monoclinic K₂Cu₃As₄O₁₂ (C2/m, no. 12) / r2SCAN / ΔE to next VB (same spin): 0.00 eV